Calculated properties

DFT-r2SCAN run on RaSbO2Cl (Cmcm) finished: electric field gradient Vzz at O = 7.02 ×10²¹ V/m², electric field gradient asymmetry η at the oxygen nucleus = 0.66, O quadrupolar coupling constant CQ (absolute value) = 4.34 MHz, highest zero-field quadrupole resonance frequency of the O nuclei = 1.22 MHz, electric field gradient Vzz at Cl = -0.63 ×10²¹ V/m², electric field gradient asymmetry η at the chlorine nucleus = 0.37
DFT-r2SCAN run on Pt4Ni2Fe3 (C2/m) finished: electric field gradient Vzz at Ni = -2.39 ×10²¹ V/m², electric field gradient asymmetry η at the nickel nucleus = 0.03, Ni quadrupolar coupling constant CQ (absolute value) = 9.35 MHz, highest zero-field quadrupole resonance frequency of the Ni nuclei = 4.68 MHz
DFT-r2SCAN run on YAgZn4 (P6/mmm) finished: electric field gradient Vzz at Y = -2.91 ×10²¹ V/m², electric field gradient asymmetry η at the yttrium nucleus = 0.00, electric field gradient Vzz at Ag = -2.52 ×10²¹ V/m², electric field gradient asymmetry η at the silver nucleus = 0.00, electric field gradient Vzz at Zn = 3.98 ×10²¹ V/m², electric field gradient asymmetry η at the zinc nucleus = 0.00
DFT-r2SCAN run on In9Rh4Zr11 (Cmmm) finished: electric field gradient Vzz at Rh = 11.6 ×10²¹ V/m², electric field gradient asymmetry η at the rhodium nucleus = 0.20